Simulation summary

[r²SCAN molecular dynamics] BN, primary knock-on boron atom, hexagonal BN structure, bonded to 3 N, 192-atom cell at 0 K, at r2SCAN+rVV10's lattice, kicked along [0.37 -1 0.63 0.62], 58° from pointing at a bonded neighbour, on a line that passes 0.6 Å from the N atom 4.1 Å ahead: highest kinetic energy reached by any atom except the primary knock-on atom after a recoil of 24.8 eV = 2.2 eV, highest kinetic energy reached by any atom except the primary knock-on atom after a recoil of 29.7 eV = 3.1 eV, highest kinetic energy reached by any atom except the primary knock-on atom after a recoil of 35.7 eV = 5.7 eV, highest kinetic energy reached by any atom except the primary knock-on atom after a recoil of 39.1 eV = 7.2 eV, highest kinetic energy reached by any atom except the primary knock-on atom after a recoil of 42.8 eV = 8.9 eV
[r²SCAN molecular dynamics] HfO2, primary knock-on oxygen atom, monoclinic baddeleyite structure, axes a < b < c, β = 99°, bonded to 3 Hf, 192-atom cell at 0 K, kicked about 3° off [-100], 59° from pointing at a bonded neighbour, on a line that passes 1.0 Å from the Hf atom 3.4 Å ahead: highest kinetic energy reached by any atom except the primary knock-on atom after a recoil of 35.7 eV = 5.0 eV